| crystal | functional | result |
|---|---|---|
| Hf(0001)/NiGe(001) | r²SCAN+rVV10 | ideal work of separation 4.09 J/m2; minimum atom–atom distance between film and substrate 2.59 Å; ΔΦ (Hf relative to NiGe) -0.0337 eV |
| YPO₄(110)/LaP(100) | r²SCAN+rVV10 | ideal work of separation 0.671 J/m2; minimum atom–atom distance between film and substrate 2.47 Å; dipole-induced potential shift at the interface 0.500 eV |